DFT results

a-InGaO (In:Ga = 1:5), O atom (bonded to 1 In and 2 Ga at 1.84 to 2.05 Å), undefected host, quenched structure no. 5 by LAK on r2SCAN geometries (remark: such values missed their lab check; a learned potential made the glass) → quadrupole coupling C_Q of ¹⁷O 5.03 MHz
amorphous multicomponent oxide with In, Ga and Zn cations in a mole ratio of 1:4:1, O atom (bonded to 1 In and 2 Ga; 2.91 Å from the defect) at an O vacancy (charge 0; the missing O was bonded to 1 In, 2 Ga and 1 Zn; nearest metals Ga at 1.5 Å, Zn at 1.8 Å, In at 2.3 Å, Ga at 2.8 Å and Zn at 3.1 Å) by LAK on r2SCAN geometries (remark: such values missed their lab check; a learned potential made the glass; the sign means little, as η is near 1) → quadrupole coupling C_Q of ¹⁷O -5.63 MHz
a-InGaO (In:Ga = 2:1), O atom (neighbours In at 2.08 Å (which has 4 O), In at 2.23 Å (5 O), In at 2.24 Å (6 O); 3.19 Å from the defect) at interstitial H (charge -1; as H on metal; nearest metals In at 1.8 Å, In at 2.0 Å, In at 2.1 Å, Ga at 3.2 Å and In at 3.5 Å) by LAK on r2SCAN geometries (remark: such values missed their lab check; a learned potential made the glass; usually not the lowest form at this charge) → quadrupole coupling C_Q of ¹⁷O 4.85 MHz, field-gradient asymmetry η 0.32
a-GaZnO (Ga:Zn = 2:1), O atom (bonded to 3 Ga and 1 Zn; 2.61 Å from the defect) at an O vacancy holding one H (charge -1; as H on metal; the missing O was bonded to 3 Ga; nearest metals Ga at 1.7 Å, Ga at 1.8 Å, Ga at 2.2 Å, Zn at 2.9 Å and Ga at 3.1 Å) by DFT-r2SCAN (remark: such values missed their lab check; a learned potential made the glass; metals trap two of the electrons; the sign means little, as η is near 1) → quadrupole coupling C_Q of ¹⁷O 2.10 MHz, field-gradient asymmetry η 0.98
amorphous In-Ga-Zn oxide (In:Ga:Zn = 3:2:1), O atom (bonded to 3 In and 1 Zn at 2.08 to 2.36 Å), defect-free, quenched sample 5 by LAK on r2SCAN geometries (remark: such values missed their lab check; a learned potential made the glass) → quadrupole coupling C_Q of ¹⁷O 3.26 MHz
amorphous In-Zn oxide (In:Zn = 2:1), O atom (bonded to 3 In and 1 Zn; 2.97 Å from the defect) at two interstitial H from a split H2 (charge 0; as one H on metal and a hydroxyl; the metals nearest to either H are Zn at 1.7 Å, In at 2.1 Å, In at 2.6 Å, In at 2.8 Å and In at 2.9 Å) by LAK on r2SCAN geometries (remark: such values missed their lab check; a learned potential made the glass) → quadrupole coupling C_Q of ¹⁷O 3.01 MHz
a-InGaO (In:Ga = 1:2), O atom (bonded to 1 In and 2 Ga; 3.61 Å from the defect) at interstitial H (charge -1; as H on metal; nearest metals In at 1.9 Å, In at 2.0 Å, Ga at 3.2 Å, Ga at 3.2 Å and In at 3.5 Å) by HSE06 on r2SCAN geometries (remark: such values missed their lab check; a learned potential made the glass; usually not the lowest form at this charge; includes a lasting rearrangement of the glass) → quadrupole coupling C_Q of ¹⁷O 5.56 MHz